DFT results

CoPtSi4 [P4/mmm], at 3 GPa by HISS+SOC => density of states within about 0.2 eV of the Fermi level 0.195 states/eV per atom
NiCuGa [Amm2] by r²SCAN (remark: without LO-TO splitting) => highest zone-center phonon 323 cm-1
Nb₅Zn [P6̄2m] by HSE06 => formation energy 0.23 eV/atom
Ba4GeP [P4/mmm], +1.8% shear strain between [110] and [001] by r2SCAN+SOC => calculated band gap 0.00 eV
HgBeZn₂S₄ [R3m] by r²SCAN => lowest optical phonon at the zone centre (negative if imaginary) 28.27 cm⁻¹
LaAl3 [R-3m] by r²SCAN => calculated band gap 0.00 eV
Si₅C₃ [R3m], -2% uniaxial strain along [0001] by Tersoff (force field) => energy relative to the unstrained cell 6.041 meV/atom, uniaxial stress, positive in tension -8.266 GPa
SrZn₂O₃ [Immm] by DD-RSH-CAM => calculated band gap 4.51 eV
ordered GaP₀.₆Sb₀.₄ [R3m], +1.6% uniaxial strain along [11-20], other dimensions held by SevenNet-0 (machine-learned potential) => energy relative to the unstrained cell 1.527 meV/atom, uniaxial stress, positive in tension 1.259 GPa
hexagonal perovskite CsMgCl₃ by HSE06 => volume 29.3 Å³/atom
ZrRh₂Li [P4/mmm], +2.4% shear strain between [110] and [001] by HSE06 => calculated band gap 0.00 eV
ordered Hg₀.₆Zn₀.₄Te [I4̄m2], +2.4% uniaxial strain along [001] by PBEsol => volume 31.9 Å³/atom